{"compound": "the reaction HCOOH* → HCOO* + H* on Ru(10-15) precovered with 5.9 C2H5 per nm²", "system": "1.35 nm² cell", "method": "rev-vdW-DF2", "remark": "the layer has a lower arrangement that the search missed; the layer rearranges into a higher form than its reference, and a lower one may exist; the search may have missed a lower arrangement of the layer", "O-H distance in the transition state (breaking bond) [Å]": 1.33, "magnitude of the transition state's imaginary frequency (rigid slab) [cm-1]": 1192, "net Bader charge on the adsorbate in the transition state [e]": -0.38, "zero-point correction to the forward barrier [eV]": -0.17}